Calculated properties

MgSc2HfO6 (R3); PBEsol; E_form -3.45 eV/atom
KRbMnF5 (Pmmm); PBEsol; E_form -2.68 eV/atom
trigonal Rh3Pt2Ni (P3m1); HSE06 (remark: not the ground state; doubtful); E_form -0.11 eV/atom
TiV5C4 (P4/m); PBEsol; E_form -0.46 eV/atom